{"formula": "Mg₆S₂SeTe₃", "sg": "P3m1", "xc": "GW (G0W0@HSE06)", "theoretical smallest direct gap [eV]": 3.287}
{"formula": "Eu3SnZnTe5", "sg": "R3m", "case": "+3% biaxial strain in the (0001) plane", "xc": "MACE-MPA-0 (machine-learned potential)", "energy relative to the unstrained cell [meV/atom]": 9.927, "mean in-plane stress, positive in tension [GPa]": 1.589}
{"formula": "Au₃PS₄", "sg": "P-43m", "xc": "r2SCAN", "lowest optical phonon at the zone centre (negative if imaginary) [cm⁻¹]": -35.41}
{"formula": "Y4RuNi3", "sg": "I4/mmm", "case": "+1.5% biaxial strain in the (001) plane", "xc": "SG4", "density of states within about 0.4 eV of the Fermi level [states/eV per atom]": 0.647}
{"formula": "VBr₃", "sg": "C2/m", "case": "on the lattice of VCl3", "xc": "r2SCAN+D3(BJ)", "magnetic moment [μB per atom]": 0.50}
{"formula": "HgInGa₄Se₈", "sg": "P-42m", "xc": "PBEsol", "volume [Å³ per atom]": 25.7}
{"formula": "Sc6WO12", "sg": "R-3", "xc": "r2SCAN", "formation energy [eV per atom]": -3.59, "observed": "formation enthalpy -6577.2 kJ/mol, or -3.5878 eV/atom"}
{"formula": "ordered Si₁.₅Sn₀.₅C", "sg": "P3m1", "case": "at 8 GPa", "xc": "r2SCAN", "lattice constant a [Å]": 3.403, "lattice constant c [Å]": 17.27, "density [g/cm³]": 4.353, "mean distance to the nearest neighbour [Å]": 1.988, "shortest distance from C to its first shell of neighbours [Å]": 1.844, "longest distance from C to its first shell of neighbours [Å]": 2.177}
{"formula": "LiBa₂CuAs₂", "sg": "P-6m2", "xc": "r2SCAN", "bulk modulus [GPa]": 47}
{"formula": "VRhAu", "sg": "I4mm", "xc": "MACE-MPA-0 (machine-learned potential)", "formation energy [eV per atom]": -0.15}
{"formula": "InAgS", "sg": "R-3m", "xc": "PET-OMat-S (machine-learned potential)", "elastic constant C44 [GPa]": 7.07, "Poisson's ratio (Hill average)": 0.376, "longitudinal speed of sound in a polycrystal [km/s]": 2.838, "transverse speed of sound in a polycrystal [km/s]": 1.266, "elastic Debye temperature [K]": 143.9}
{"formula": "ScPd₆Pb₂", "sg": "P-62m", "xc": "r2SCAN", "elastic constant C33 [GPa]": 133.8, "elastic constant C44 [GPa]": 30.19, "Poisson's ratio (Hill average)": 0.374, "longitudinal speed of sound in a polycrystal [km/s]": 3.776, "transverse speed of sound in a polycrystal [km/s]": 1.692, "elastic Debye temperature [K]": 218.2}